Computed values

crystal, space group, functional, result
triclinic Fe₂P₂O₇, P1̄, r²SCAN+U, "electrons per atom (filled shells, Fe 3d) 6.2; band centre from the valence band top (filled shells, Fe 3d) -3.22 eV; electrons per atom (filled shells, P 3p) 0.9; band centre from the valence band top (filled shells, P 3p) -6.87 eV; electrons per atom (filled shells, O 2p) 4.9; band centre from the valence band top (filled shells, O 2p) -4.70 eV"
ZrNb5, Cmmm, DFT-r2SCAN, "electrons per atom (filled shells, Zr 4d) 3.1; band centre from the Fermi level (filled shells, Zr 4d) -1.60 eV; electrons per atom (filled shells, Nb 4d) 4.3; band centre from the Fermi level (filled shells, Nb 4d) -1.59 eV"
monoclinic C₇H₄O₃S, P2₁/c, r²SCAN+rVV10, "electrons per atom (filled shells, C 2p) 2.6; band centre from the valence band top (filled shells, C 2p) -5.56 eV; electrons per atom (filled shells, H 1s) 0.6; band centre from the valence band top (filled shells, H 1s) -6.67 eV; electrons per atom (filled shells, O 2p) 4.5; band centre from the valence band top (filled shells, O 2p) -5.31 eV"
Sr2HfPd3Sb4, P-4m2, DFT-r2SCAN, "electrons per atom (filled shells, Sb 5p) 3.8; band centre from the Fermi level (filled shells, Sb 5p) -3.56 eV"
orthorhombic SrGaZr₂N₄, Cmcm, DFT-r2SCAN, "electrons per atom (filled shells, Ga 4s) 0.6; band centre from the Fermi level (filled shells, Ga 4s) -9.38 eV; electrons per atom (filled shells, Ga 4p) 1.0; band centre from the Fermi level (filled shells, Ga 4p) -6.00 eV; electrons per atom (filled shells, Zr 4d) 2.3; band centre from the Fermi level (filled shells, Zr 4d) -4.62 eV"
monoclinic TlPb₂InCl₈, P2/m, r²SCAN+rVV10, "electrons per atom (filled shells, Tl 6s) 2.0; band centre from the valence band top (filled shells, Tl 6s) -2.72 eV; electrons per atom (filled shells, Tl 6p) 0.7; electrons per atom (filled shells, Pb 6s) 2.0; band centre from the valence band top (filled shells, Pb 6s) -6.35 eV; electrons per atom (filled shells, Pb 6p) 1.2"
hexagonal Ti₄C₃P, P6₃/mmc, DFT-r2SCAN, "electrons per atom (filled shells, Ti 3d) 2.8; electrons per atom (filled shells, C 2p) 3.4; band centre from the Fermi level (filled shells, C 2p) -3.29 eV; electrons per atom (filled shells, P 3p) 3.8; band centre from the Fermi level (filled shells, P 3p) -3.57 eV"
Sr6(Te2O6)(TeO3)2Br4, C2/m, DFT-r2SCAN, "electrons per atom (filled shells, Te 5s) 1.3; band centre from the valence band top (filled shells, Te 5s) -8.09 eV; electrons per atom (filled shells, Te 5p) 2.0; band centre from the valence band top (filled shells, Te 5p) -3.93 eV; electrons per atom (filled shells, Br 4p) 5.7; band centre from the valence band top (filled shells, Br 4p) -1.36 eV"